First-principles data

Sc$_{2}$InSe (P6$_{3}$/mmc), (11$\bar{2}$0) facet, 7.3 Å film by r2SCAN meta-GGA -> surface formation energy 1.0 J m-2
TiCoSi$_{4}$ (R$\bar{3}$m), (11$\bar{2}$0) facet, 5.4 Å film by HSE06 hybrid DFT (remark: doubtful: it includes the strain energy of another functional's geometry) -> surface formation energy 1.9 J m-2
Ni$_{3}$Cu (Imm2), (100) facet, 7.4 Å film by HSE06 hybrid DFT (remark: doubtful: it includes the strain energy of another functional's geometry) -> surface formation energy 1.5 J m-2
TiNbAl (P6$_{3}$/mmc), (11$\bar{2}$0) facet, 9.2 Å film by MACE-MPA-0 (machine-learned potential) -> surface formation energy 1.8 J m-2
pyrite PdSe$_{2}$, (010) facet, 9.0 Å film by DFT (PBEsol) -> surface formation energy 0.4 J m-2
VWPd4 (P4/mmm), (110) surface, 7.7 Å film by DFT (PBEsol) -> surface formation energy 2.4 J m-2
CdO (P6$_{3}$/m), (10$\bar{1}$0) facet, 4.9 Å film by DFT (PBEsol) -> surface formation energy 0.9 J m-2 [lab value: CdO (Fm-3m): mean surface energy = 0.5 J/m² (rough surface enthalpy from heat of dissolution of powder, heat of solution calorimetry)]
K$_{4}$ZnSb$_{2}$ (R$\bar{3}$m), (11$\bar{2}$0) facet, 11.9 Å film by HSE06 hybrid DFT -> surface formation energy 0.3 J m-2
HfRhPtIn (I$\bar{4}$m2), (100) facet, 8.4 Å film by HSEsol+SOC (remark: doubtful: it includes the strain energy of another functional's geometry) -> surface formation energy 2.0 J m-2
Ti$_{2}$Pd$_{3}$ (Cmcm), (110) facet, 8.9 Å film by DFT (PBEsol) -> surface formation energy 2.0 J m-2
MgHf$_{2}$O$_{5}$ (Cmcm), (001) facet, 5.2 Å film by r2SCAN meta-GGA -> surface formation energy 2.0 J m-2
Cs₂PdI₂Cl₄(100) slab (No. 139), 8.0 Å thin film by PET-OMat-S (machine-learned potential) -> surface formation energy 0.1 J m-2
Sr$_{2}$IrGa$_{2}$ (C2/m), (010) facet, 6.5 Å film by HSE06 hybrid DFT (remark: doubtful: it includes the strain energy of another functional's geometry) -> surface formation energy 0.8 J m-2
TiFePt2 (I4/mmm), (100) surface, 7.7 Å film by DFT (PBEsol) (remark: doubtful) -> surface formation energy 2.7 J m-2
V$_{2}$MoAu (P4/mmm), (110) facet, 4.4 Å film by r²SCAN+D3(BJ)+SOC -> surface formation energy 2.5 J m-2
ZrCoGe (Pnma), (010) surface, 9.7 Å film by WC (remark: doubtful: it includes the strain energy of another functional's geometry) -> surface formation energy 2.4 J m-2
Sc3O (R-3c), (10-10) surface, 4.8 Å film by r2SCAN meta-GGA -> surface formation energy 1.3 J m-2
WCo$_{2}$Pt (I$\bar{4}$m2), (100) facet, 7.3 Å film by HSE06 hybrid DFT (remark: doubtful: it includes the strain energy of another functional's geometry) -> surface formation energy 2.5 J m-2
Hf3Se4 (C2/m), (001) surface, 11.8 Å film by DFT (PBEsol) -> surface formation energy 1.4 J m-2
Nb$_{3}$Al$_{8}$ (C2/m), (100) facet, 4.6 Å film by r2SCAN meta-GGA -> surface formation energy 2.0 J m-2
Sc$_{5}$Rh$_{4}$Sn (P4/mmm), (110) facet, 6.7 Å film by HSE06 hybrid DFT (remark: doubtful: it includes the strain energy of another functional's geometry) -> surface formation energy 1.6 J m-2
Ca5Pb3 (P63/mcm), (10-11) surface, 7.8 Å film by HSE06 hybrid DFT (remark: doubtful: it includes the strain energy of another functional's geometry) -> surface formation energy 0.7 J m-2
YbIn$_{3}$ (Pm$\bar{3}$m), (111) facet, 13.2 Å film by DFT-LDA (remark: doubtful: it includes the strain energy of another functional's geometry) -> surface formation energy 0.8 J m-2
Os2B3 (P63/mmc), (10-10) surface, 10.1 Å film by r2SCAN meta-GGA -> surface formation energy 2.7 J m-2
CdSbO$_{2}$Cl (P2$_{1}$/m), (010) facet, 10.0 Å film by r2SCAN meta-GGA -> surface formation energy 0.6 J m-2
Hf$_{5}$Bi$_{4}$ (I4/m), (001) facet, 5.7 Å film by DFT (PBEsol) -> surface formation energy 1.3 J m-2
Tl$_{2}$HgSe$_{2}$ (Pbam), (010) facet, 22.8 Å film by rev-vdW-DF2 (remark: doubtful: it includes the strain energy of another functional's geometry) -> surface formation energy 0.4 J m-2
Ti$_{3}$PdAl$_{2}$ (Cmmm), (100) facet, 5.7 Å film by HSE06 hybrid DFT (remark: doubtful: it includes the strain energy of another functional's geometry) -> surface formation energy 1.9 J m-2
Cd$_{2}$HgTe$_{3}$ (Imm2), (100) facet, 9.2 Å film by DFT (PBEsol) -> surface formation energy 0.2 J m-2
HgAsP (R3m), (11$\bar{2}$0) facet, 8.7 Å film by DFT (PBEsol) -> surface formation energy 0.5 J m-2
Zn$_{2}$InAl$_{2}$ (I4/mmm), (100) facet, 4.0 Å film by r²SCAN+SOC -> surface formation energy 0.9 J m-2
KCuTe (P6$_{3}$/mmc), (11$\bar{2}$0) facet, 11.0 Å film by r²SCAN+SOC -> surface formation energy 0.4 J m-2